[transition-state theory on r2SCAN+rVV10] methyl-terminated amorphous SiO2 with residual OH (2.8 Si-CH3 and 1.4 OH per nm²), a model of SiOCH, reaction O-H* + BuCCH → O-(BuCCH·H)* (BuCCH = 1-hexyne), surface cell area 1.45 nm², p = 10 Pa (remark: this method missed its lab check on sticking probabilities; one patch of a glass that a learned potential made; the slab may have a lower form): log10(net TOF / s⁻¹) at 150 °C, without competing reactions = -15.6, log10(net TOF / s⁻¹) at 250 °C, without competing reactions = -12.8, log10(net TOF / s⁻¹) at 350 °C, without competing reactions = -10.9, log10(net TOF / s⁻¹) at 450 °C, without competing reactions = -9.5
[transition-state theory on r2SCAN+rVV10] amorphous TiO2 surface bearing 4.1 OH groups per nm², reaction O-H* + Hf(NO3)4 → O-Hf(NO3)3* + HNO3, surface cell area 1.46 nm², p = 10 Pa (remark: this method missed its lab check on sticking probabilities; one patch of a glass that a learned potential made): log10(net TOF / s⁻¹) at 150 °C, without competing reactions = 0.2, log10(net TOF / s⁻¹) at 250 °C, without competing reactions = 3.5, log10(net TOF / s⁻¹) at 350 °C, without competing reactions = 3.6, log10(net TOF / s⁻¹) at 450 °C, without competing reactions = 3.3
[transition-state theory on optB88-vdW//r2SCAN+rVV10] clean Cu(111), reaction HfCp(NMe2)3 → C11H22HfN3* + H* (by C-H scission; HfCp(NMe2)3 = (cyclopentadienyl)tris(dimethylamido)hafnium) at a full inhibitor layer of 1,2,4-triazole (bound by triazole → C2H2N3* + ½ H2; 5.4 per nm²), surface cell area 1.48 nm², p = 10 Pa (remark: not checked against measurements; an unconfirmed saddle; assumes that the H is carried off; the inhibitors move aside, over an unknown barrier; with estimated vibrations): log10(net TOF / s⁻¹) at 150 °C, without competing reactions = -3.6, log10(net TOF / s⁻¹) at 250 °C, without competing reactions = -0.6, log10(net TOF / s⁻¹) at 350 °C, without competing reactions = -0.6
[transition-state theory on r2SCAN+rVV10] amorphous Al2O3 surface bearing 7.2 OH groups per nm², reaction Mo(CO)6 → Mo(CO)5* + CO at a full inhibitor layer of acetylacetone (enol) (bound by Hacac + OH* → C5H7O2* + H2O; 3.6 per nm²), less one molecule per cell,, surface cell area 1.11 nm², p = 10 Pa (remark: not checked against measurements; one patch of a glass that a learned potential made; the slab has a lower form; with estimated vibrations): log10(net TOF / s⁻¹) at 150 °C, without competing reactions = -13.7, log10(net TOF / s⁻¹) at 250 °C, without competing reactions = -11.0, log10(net TOF / s⁻¹) at 350 °C, without competing reactions = -9.1